DFT results

r2SCAN meta-GGA gives a neutral Hg monovacancy (V_Hg) in Cd2HgSe3 (space group P2_1) (supercell size: 24 atoms) (remark: doubtful: the moment doesn't fit the electron count, so bands are partly filled on this k-mesh) a computed largest energy gap near the Fermi level of 0.795 eV and a computed occupied-unoccupied gap of 0.000 eV.